Calculated properties

PBEsol on r2SCAN+rVV10 geometries predicts that a free-standing (111) film of 6 cation layers cut from monoclinic (P21/c) Hf0.5Zr0.5O2 (Hf and Zr in alternate planes, bare, doped with 1 Ti for Hf per 49 Å² cell, dopants in the outermost cation layer) (remark: the same calculation in r2SCAN+rVV10 missed its lab check) has a segregation energy relative to the slab center (negative = favorable) of -0.388 eV per Ti.